Computed values

According to LDA + Kubo-Greenwood on PBEsol geometries, randomly distributed substitutional In on Ta sites in Ta (Im-3m) (N_defects/N_sites = 12.0/100, static ions, directional average) has a residual resistivity of 73.7 μΩ cm and a residual resistivity per defect concentration of 6.1 μΩ cm per % of sites.

At the PBEsol + Kubo-Greenwood level, randomly distributed substitutional F on Co sites in Co1 Si2 (Fm-3m) (Co-site fraction 17%, overall site fraction 5.8/100, no phonons, direction-averaged) (remark: many defects may have changed form on relaxing; not fully relaxed) shows a residual resistivity of 177 μΩ cm and a residual resistivity per defect concentration of 31 μΩ cm per % of sites.

At the r2SCAN + Kubo-Greenwood on PBEsol geometries level, randomly distributed substitutional Rh on Ni sites in Ni1 Si1 (Pnma) (Ni-site fraction 6%, overall site fraction 3.1/100, no phonons, direction-averaged) (remark: over 15% unsure, as the sampled cells differ; the extrapolation to zero broadening is over 20% unsure) shows a residual resistivity of 10.7 μΩ cm and a residual resistivity per defect concentration of 3.4 μΩ cm per % of sites.

At the PBEsol + Kubo-Greenwood level, randomly placed Hf atoms on Ru sites in Ru (P63/mmc) (3.1 per 100 lattice sites, atoms at rest, averaged over directions) shows a residual resistivity of 13.2 μΩ cm and a residual resistivity per defect concentration of 4.2 μΩ cm per % of sites.

According to r2SCAN + Kubo-Greenwood on PBEsol geometries, Ti45Si30C25 with an amorphous structure (rapidly cooled from the melt, vibrations excluded) (remark: this method missed its lab check on glasses; some light atoms bonded to each other; a learned potential made the glass) has a residual resistivity of 206 μΩ cm.

According to r2SCAN + Kubo-Greenwood on PBEsol geometries, Ta24Ti36N40 with an amorphous structure (rapidly cooled from the melt, vibrations excluded) (remark: this method missed its lab check on glasses; a learned potential made the glass) has a residual resistivity of 224 μΩ cm.

At the r2SCAN + Kubo-Greenwood on PBEsol geometries level, Ni60Al15O25 with an amorphous structure (quenched from the melt, spins initialised parallel, no thermal vibrations, 1/ρ = 1/ρ↑ + 1/ρ↓) (remark: the same calculation in PBEsol missed its lab check on glasses; the cells have too few levels near the Fermi level for a sure extrapolation; spin mixing could raise it; its elements have begun to separate, so it may depend on the cell's size; this functional tends to overestimate metals' moments; a learned potential made the glass) shows a residual resistivity of 201 μΩ cm.

At the r2SCAN + Kubo-Greenwood on PBEsol geometries level, anti-site disordering in Al1 Ru1 (Pm-3m) (S = 0.51 on a scale from 0 (random) to 1 (ordered), ferromagnetic start, static atoms, directional average, majority and minority spin currents in parallel) (remark: not checked against measurements; spin mixing could raise it; some moments ended antiparallel, which may not be the lowest order; this functional tends to overestimate metals' moments; relaxed without spin) shows a residual resistivity of 250 μΩ cm.

At the PBEsol + Kubo-Greenwood level, randomly distributed substitutional Hf on Al sites in Al1 Ni1 (Pm-3m) (Al-site fraction 24%, overall site fraction 11.8/100, no phonons, direction-averaged) (remark: not fully relaxed) shows a residual resistivity of 75.0 μΩ cm and a residual resistivity per defect concentration of 6.4 μΩ cm per % of sites.

According to LDA + Kubo-Greenwood on PBEsol geometries, randomly placed Hf atoms on W sites in W (Im-3m) (12.0 per 100 lattice sites, atoms at rest, averaged over directions) (remark: spin-orbit coupling, which is left out, would probably raise it) has a residual resistivity of 14.9 μΩ cm and a residual resistivity per defect concentration of 1.2 μΩ cm per % of sites.

At the PBEsol + Kubo-Greenwood level, Ru45Mo30N25 with an amorphous structure (rapidly cooled from the melt, vibrations excluded) (remark: the same calculation in r2SCAN missed its lab check on glasses; a learned potential made the glass) shows a residual resistivity of 141 μΩ cm.

At the r2SCAN + Kubo-Greenwood on PBEsol geometries level, randomly distributed substitutional Mg on Al sites in Al3 Sc1 (Pm-3m) (Al-site fraction 16%, overall site fraction 12.0/100, no phonons, direction-averaged) shows a residual resistivity of 21.8 μΩ cm and a residual resistivity per defect concentration of 1.8 μΩ cm per % of sites.

At the LDA + Kubo-Greenwood on PBEsol geometries level, randomly distributed substitutional Ru on Ti sites in Si2 Ti1 (Fddd) (Ti-site fraction 19%, overall site fraction 6.2/100, no phonons, direction-averaged) shows a residual resistivity of 194 μΩ cm and a residual resistivity per defect concentration of 31 μΩ cm per % of sites.

According to PBEsol + Kubo-Greenwood, randomly placed interstitial O atoms in Ni3Al (Pm-3m) (5.8 per 100 lattice sites, begun with parallel moments, atoms at rest, averaged over directions, two spin channels in parallel) (remark: not checked against measurements; spin mixing could raise it; any ferromagnetism of this host is weak, and may not be real) has a residual resistivity of 121 μΩ cm and a residual resistivity per defect concentration of 21 μΩ cm per % of sites.

According to LDA + Kubo-Greenwood on PBEsol geometries, randomly placed Mg atoms on Rh sites in Rh (Fm-3m) (5.8 per 100 lattice sites, atoms at rest, averaged over directions) has a residual resistivity of 19.1 μΩ cm and a residual resistivity per defect concentration of 3.3 μΩ cm per % of sites.

According to r2SCAN + Kubo-Greenwood on PBEsol geometries, randomly placed Ag atoms on Al sites in Al (Fm-3m) (2.9 per 100 lattice sites, atoms at rest, averaged over directions) has a residual resistivity of 2.9 μΩ cm and a residual resistivity per defect concentration of 1.0 μΩ cm per % of sites.

At the PBEsol + Kubo-Greenwood level, amorphous Ru45Si30O25 (melt-quenched, atoms at rest) (remark: the same calculation in r2SCAN missed its lab check on glasses; the true value may be far higher, owing to localization; its elements have begun to separate, so it may depend on the cell's size; a learned potential made the glass) shows a residual resistivity of 324 μΩ cm.

According to PBEsol + Kubo-Greenwood, anti-site disordering in Al3 Ti1 (I4/mmm) (D022 ordering, S = 0.75 on a scale where 1 is full order and 0 complete disorder, spin-polarized from parallel moments, frozen ions, averaged over all directions, 1/ρ = 1/ρ↑ + 1/ρ↓) (remark: not checked against measurements; spin mixing could raise it; relaxed without spin) has a residual resistivity of 160 μΩ cm.

At the r2SCAN + Kubo-Greenwood on PBEsol geometries level, Ti45Al30O25 with an amorphous structure (rapidly cooled from the melt, vibrations excluded) (remark: this method missed its lab check on glasses; a learned potential made the glass) shows a residual resistivity of 247 μΩ cm.

According to PBEsol + Kubo-Greenwood, a random distribution of interstitial oxygen in Mo3 Si1 (Pm-3n) (N_defects/N_sites = 12.0/100, static ions, directional average) (remark: not checked against measurements; the interstitials may not be on their most stable site; another site could change it twofold or more) has a residual resistivity of 109 μΩ cm and a residual resistivity per defect concentration of 9.1 μΩ cm per % of sites.

According to LDA + Kubo-Greenwood on PBEsol geometries, randomly placed Zn atoms on Mo sites in Mo (Im-3m) (6.0 per 100 lattice sites, atoms at rest, averaged over directions) has a residual resistivity of 36.2 μΩ cm and a residual resistivity per defect concentration of 6.0 μΩ cm per % of sites.

At the LDA + Kubo-Greenwood on PBEsol geometries level, randomly distributed substitutional Cl on Al sites in Al2 Cu1 (I4/mcm) (Al-site fraction 4%, overall site fraction 2.9/100, no phonons, direction-averaged) (remark: many defects may have changed form on relaxing) shows a residual resistivity of 31.0 μΩ cm and a residual resistivity per defect concentration of 11 μΩ cm per % of sites.

At the LDA + Kubo-Greenwood on PBEsol geometries level, randomly distributed substitutional Os on Al sites in Al1 Os1 (Pm-3m) (6.1 per 100 lattice sites, i.e. 12% of the Al sublattice, ferromagnetic initialization, static lattice, directionally averaged, two-current model) (remark: spin mixing could raise it; spin-orbit coupling, which is left out, would probably raise it; relaxed without spin) shows a residual resistivity of 50.0 μΩ cm and a residual resistivity per defect concentration of 8.2 μΩ cm per % of sites.

According to LDA + Kubo-Greenwood on PBEsol geometries, randomly placed Si vacancies in VSi2 (P6222) (5.8 per 100 lattice sites, or 9% of the Si sites, begun with parallel moments, atoms at rest, averaged over directions, two spin channels in parallel) (remark: spin mixing could raise it; the host has few or slow carriers, so it may be off severalfold) has a residual resistivity of 165 μΩ cm and a residual resistivity per defect concentration of 28 μΩ cm per % of sites.

At the r2SCAN + Kubo-Greenwood on PBEsol geometries level, Ti60Al15C25 with an amorphous structure (rapidly cooled from the melt, vibrations excluded) (remark: this method missed its lab check on glasses; some light atoms bonded to each other; a learned potential made the glass) shows a residual resistivity of 219 μΩ cm.

According to PBEsol + Kubo-Greenwood, anti-site disordering in Ca1 Si1 (Cmcm) (LRO parameter 0.75, ordered = 1, random = 0, no phonons, orientation-averaged) (remark: not checked against measurements; the true value may be far higher, owing to localization; the host has few or slow carriers, so it may be off severalfold; the lattice partly rebuilt itself on relaxing; a cell changed shape, which a film might not allow) has a residual resistivity of 536 μΩ cm.

At the r2SCAN + Kubo-Greenwood on PBEsol geometries level, amorphous Mo36Si24C40 (melt-quenched, atoms at rest) (remark: this method missed its lab check on glasses; glasses richer in Si come out far too low; some light atoms bonded to each other; a learned potential made the glass) shows a residual resistivity of 260 μΩ cm.